DFT results

CuSi4 (Ccce) by DFT-PBEsol -> density of states within about 0.4 eV of the Fermi level 0.321 states/eV per atom
NbO4Zr (P-4m2), biaxially strained by +2.4% in the (001) plane, cell otherwise fixed by SevenNet-0 (machine-learned potential) -> energy relative to the unstrained cell 17.86 meV/atom, mean in-plane stress, positive in tension 10.01 GPa